Computed values

We ran RPBE on a single Au atom adsorbed at the B step edge (triangular microfacet) of Mg(0001) (remark: the adatom is metastable, as it's lower once it enters or rearranges the surface) and found that its step-foot site energy referenced to the terrace is -0.610 eV. When an adatom of molybdenum on the C11b MoSi2(112) surface with silicon as the topmost layer (surface atoms displaced to the lowest-energy structure found in the as-cut cell) is calculated with RPBE (remark: not checked against measurements; may depend on the cell's size; uses lower magnetic states in which it wasn't relaxed; this form of the face wouldn't be stable in equilibrium; may not be converged with the cell's size), the E_form^eff (T = 300 °C, vs. bulk crystal at exact stoichiometry) is 1.99 eV. When S in place of one Ti atom 1.0 Å below the Si-terminated C49-TiSi2(021) surface (axes a < c < b, S relaxes off the site) is calculated with rev-vdW-DF2 (remark: the real surface would probably be partly covered by its own adatoms; metastable, as the impurity lies lower away from the site), the height h of S above the top atoms of the bare surface is 0.87 angstrom, the deviation of the sulfur atom from the regular lattice position is 2.05 angstrom, the distance from the sulfur atom to its nearest silicon neighbor is 2.21 angstrom, the net Bader charge of S is -1.09 e and the maximal displacement magnitude among host atoms is 0.66 angstrom. We ran r²SCAN+rVV10 on Re on Ga's site in GaAlSb2 (space group P-4m2) (an ordered alloy) and found that its minimum Re–Sb interatomic distance in charge state +1 is 2.60 angstrom, its distance of the Re atom from the lattice site, charge +1 is 0.05 angstrom, its minimum Re–Sb interatomic distance in charge state 0 is 2.59 angstrom and its distance of the Re atom from the lattice site, charge 0 is 0.04 angstrom. When a Zr_Si-O_i pair in alpha-quartz SiO2 (space group #154) (defect charge +1, electron spin 1/2, point symmetry ~C1) is calculated with PBEsol on HSE06 geometries, the sum of O atomic spin populations is 1.00 electrons, the sum of Si atomic spin populations is 0.01 electrons and the sum of Zr atomic spin populations is 0.00 electrons. We ran PBEsol on r²SCAN+rVV10 geometries on a ferroelectric Pca2_1 HfO2(001) film sandwiched between Hf(0001) electrodes under short-circuit conditions (t = 8 cation layers, hcp Hf strained to film, monodomain, abrupt interfaces, P = 0 for cubic fluorite) (remark: not checked against measurements; the electrode is strained by up to 5.6%) and found that its through-thickness electric field in the film (positive along P, negative against it) is 3.4 MV/cm. When the ligand transfer F* + AlCl(CH3)2 → Cl* + AlF(CH3)2, which hands Cl to a top Zr atom (originally bonded to 6 F) on amorphous ZrF4 (1.39 nm² cell) is calculated with rev-vdW-DF2//r²SCAN+rVV10 (remark: r2SCAN+rVV10 missed its lab check on barriers; a higher saddle may lie on the way; a lower path may exist; a more strongly bound state lies off this path; one site of one small amorphous model), the overall barrier including desorption (largest rise from any state to a later one) is 1.32 eV. When gaseous MoCpH(CO)3 (name: tricarbonyl(cyclopentadienyl)hydridomolybdenum) is calculated with G0W0@ωB97X-D3(BJ)//ωB97X-D3(BJ) (remark: not checked against measurements), the vertical ionization energy from occupied level 1 (counted from the HOMO, degenerate levels as one) is 7.9 eV, the vertical ionization energy from occupied level 2 (counted from the HOMO, degenerate levels as one) is 9.9 eV, the vertical ionization energy from occupied level 3 (counted from the HOMO, degenerate levels as one) is 10.8 eV, the vertical ionization energy from occupied level 4 (counted from the HOMO, degenerate levels as one) is 13.4 eV, the vertical ionization energy from occupied level 5 (counted from the HOMO, degenerate levels as one) is 13.8 eV and the vertical ionization energy from occupied level 6 (counted from the HOMO, degenerate levels as one) is 14.1 eV. When the elementary step Si3H8* → SiH3SiH2* + SiH3* over the Si termination of CoSi2(111) in the presence of preadsorbed cobalt (5.4 atoms/nm²) (in-plane cell area 1.12 nm²) is calculated with optB88-vdW//rev-vdW-DF2 (remark: not checked against measurements; a pose with a barely broken bond is lower; an adsorbed state may be short-lived; it may split as it lands), the ΔE of reaction with adsorbates at infinite separation is -2.09 eV. When Se-doped AlN (P63mc, 1.39% of N sites substituted, 6.7×10²⁰ cm⁻³) (periodic charge-neutral dopants, lattice of the undoped crystal from r2SCAN, site point group m, no spin-orbit coupling) is calculated with LAK on r²SCAN geometries (remark: not checked against measurements; one dopant per cell can't show mixed charge states), the number of itinerant carriers in the host bands per dopant is 0.00. When H transfer from adsorbed HCHO to the surface, leaving adsorbed HCO, on Ru(0001) already bearing 1.9 MeCp ligands per square nanometer (in-plane cell area 1.59 nm²) is calculated with rev-vdW-DF2 (remark: not checked against measurements; an adsorbed state may be short-lived), the ΔE of reaction with adsorbates at infinite separation is -0.51 eV. We ran r²SCAN on interstitial O near the interface of SiO2 on Si0.5Ge0.5(001) strained to Si (1.0 Å into the Si0.5Ge0.5 from interface 2, bonded to 2 Si at charge 0, Fermi level at the VBM of Si0.5Ge0.5, against O2 molecules) (remark: one site in one model; not converged with the cell's size; not checked against measurements) and found that its ΔEf, charge state 0 is -3.94 eV.